{"compound": "AlTa5", "space_group": "Cmmm", "method": "DFT (r2SCAN)", "remark": "metallic, and in good metals electrons carry most of the heat", "Pugh ratio (K/G)": 3.01, "longitudinal sound velocity vL [km s⁻¹]": 4.32, "speed of sound (transverse waves) [km s⁻¹]": 2.07, "mean sound speed [km s⁻¹]": 2.33, "Debye temp. [K]": 267, "κph,min [W/m-K]": 0.70}